With GGA-PBEsol, we obtain for GeWO₅ in Cm a mean nearest-neighbour (NN) distance of germanium for a coordination number of 5 of 1.898 Å. With GGA-PBE, we obtain for hafnium germanate (HfGeO₄) in Pc a mean nearest-neighbour (NN) distance of germanium for a coordination number of 5 of 1.885 Å. With GGA-PBEsol, we obtain for ordered Co₂Hf₀.₅Zr₀.₅SiGe in Amm2 a mean nearest-neighbour (NN) distance of germanium for a coordination number of 5 of 2.307 Å.